In1 Sb1 Ti6 (Amm2, #38) by r²SCAN -> number of 3d electrons per titanium atom in filled states 3.0, occupied Ti 3d band centre relative to EF -1.26 eV, number of 5s electrons per indium atom in filled states 1.2, occupied In 5s band centre relative to EF -6.41 eV, number of 5p electrons per indium atom in filled states 2.8, occupied In 5p band centre relative to EF -2.42 eV